Computed values

TM predicts that a neutral W-on-Te antisite (site 3 of 4) in Nb2WSe2Te4 in P3m1 (36-atom cell, from the pure elements) (remark: doubtful: it includes the strain energy of another functional's geometry) has a ΔEf of 3.80 eV.

r2SCAN+rVV10 predicts that the Biᵢ (q = 0) defect in PbBi₂S₄ (lead bismuth sulfide) in R3̄m (relative to the pure elements, supercell of 28 atoms) has a ΔEf of 2.54 eV.

MACE-MPA-0 (machine-learned potential) predicts that the V_Nb (q = 0) defect in LuSi₂NbO₈ in I4̄ (relative to the pure elements, supercell of 48 atoms) has a ΔEf of 15.49 eV.

PET-MAD-S 1.6 (machine-learned potential) predicts that the V_Sc (q = 0) defect in Sc-Hf-Pt compound Sc₂HfPt₉ in P4/mmm (relative to the pure elements, supercell of 24 atoms) has a ΔEf of 5.05 eV.